Calculated properties

With BEEF-vdW, we obtain for Mg$_3$Hf$_3$Cu$_3$ZnIn$_2$ (No. 44) a formation energy per atom of -0.1 eV per atom.
With WC, we obtain for ScGaAl$_2$N$_4$ (No. 111) (remark: doubtful: it includes the strain energy of another functional's geometry) a formation energy per atom of -1.2 eV per atom.
With PBEsol, we obtain for TaMnFeSn (No. 216) a formation energy per atom of -0.2 eV per atom.
With r²SCAN, we obtain for Na$_4$BaSr$_3$As$_4$ (No. 215) (remark: doubtful) a hole conductivity effective mass (directional harmonic mean) of 1.653 m_e.
With PBEsol, we obtain for Ga2PN (P4/mmm) an atomic volume of 13 Å3/atom.
Calculations on CuAuCdSnTe$_4$ (No. 82) with PBEsol yield a formation energy per atom of -0.1 eV per atom.
Calculations on CdHg$_2$BeTe$_4$ (No. 82) with MACE-MPA-0 (machine-learned potential) yield a polycrystalline shear modulus in the Voigt-Reuss-Hill approximation of 15.19 GPa, a Young's modulus E in the Hill approximation of 40.22 GPa, an elastic tensor component C$_{11}$ of 49.97 GPa, an elastic tensor component C$_{12}$ of 31.19 GPa, an elastic tensor component C$_{13}$ of 32.41 GPa and an elastic tensor component C$_{33}$ of 50.09 GPa.
Calculations on TaRuCoZn (No. 216) with r²SCAN yield a formation energy per atom of -0.3 eV per atom.
Calculations on SrCaRh$_4$Sn$_4$ (No. 65) with PBEsol yield a formation energy per atom of -0.6 eV per atom.
Calculations on Sc3GaN4 (Pmmm) (+2.4% biaxial strain in the (010) plane) with PET-OMat-S (machine-learned potential) yield a strain energy of 14.19 meV per atom and a mean in-plane stress σ$_∥$ (positive = tensile) of 8.059 GPa.
Calculations on ZrSnO$_4$ (No. 88) with r²SCAN+D3(BJ) yield an atomic volume of 11 Å3/atom.
With PBEsol, we obtain for Zr$_2$B (No. 166) an electronic density of states near the Fermi level (within about 0.2 eV) of 0.599 states/eV per atom.
Calculations on Ti$_3$Ta$_6$Mo$_2$W (No. 71) with r²SCAN yield a density of 12.96 g/cm^3, an average nearest-neighbor distance ⟨d$_{NN}$⟩ of 2.729 angstrom, a unit-cell edge length a of 4.625 angstrom, a cell parameter along the b axis of 9.124 angstrom, a lattice constant c of 9.750 angstrom and a mean interatomic distance between molybdenum and its 8 nearest neighbouring atoms of 2.763 angstrom.
With HSE06, we obtain for Cu2Ba2STeSe (Cm, No. 8) (+2% biaxial strain in the (001) plane) a unit-cell edge length a of 12.92 angstrom, a cell parameter along the b axis of 4.383 angstrom, a lattice constant c of 7.900 angstrom, a density of 5.662 g/cm^3, an average nearest-neighbor distance ⟨d$_{NN}$⟩ of 2.644 angstrom and a distance from barium to the closest atom in its first coordination shell of 3.015 angstrom.
With r²SCAN, we obtain for Au$_2$GaAlSe$_4$ (No. 121) (remark: without LO-TO splitting) an ω$_{max}$(Γ) of 348 cm-1.
With SOGGA, we obtain for Ga$_3$B$_2$NAs$_4$ (No. 160) an atomic volume of 16 Å3/atom.
With optB86b-vdW, we obtain for Hf$_3$STe$_3$Se$_2$ (No. 1) a theoretical energy band gap of 0.0 eV.
With rev-vdW-DF2, we obtain for In$_2$GaAlAs$_3$P (No. 8) (+2% biaxial strain in the (001) plane) a theoretical energy band gap of 0.2 eV.
Calculations on 33R-SiC (R3m) (+0.5% biaxial strain in the (11-20) plane) with PBEsol yield a strain energy of 0.879 meV per atom and a mean in-plane stress σ$_∥$ (positive = tensile) of 2.707 GPa.
Calculations on BaMn$_2$BiAs (No. 107) with PBEsol+DMFT (remark: not the ground state) yield a largest persistent d-electron local moment in the paramagnet of 3.105 μB and a maximum equal-time d-shell moment of 3.354 μB.
Calculations on MoCuAl$_4$ (No. 139) with PBEsol yield an electron-phonon resistivity at 300 K of 11 μΩ·cm.
Calculations on YAg4Al (F-43m) (on the lattice of YAg4In) with SCAN+rVV10 (remark: doubtful: the average over energy may be far from the value at the Fermi level itself, and can even change the other way) yield an electronic density of states near the Fermi level (within about 0.2 eV) of 0.163 states/eV per atom.
With r²SCAN, we obtain for Sn$_5$C (No. 119) a density of 5.963 g/cm^3, an average nearest-neighbor distance ⟨d$_{NN}$⟩ of 2.572 angstrom, a unit-cell edge length a of 4.228 angstrom, a lattice constant c of 18.87 angstrom and a mean distance between the tin site and the 4 closest atoms of 2.705 angstrom.
With HSE06, we obtain for Cu3Au-type Pt$_3$Ni (remark: doubtful) an atomic volume of 14 Å3/atom.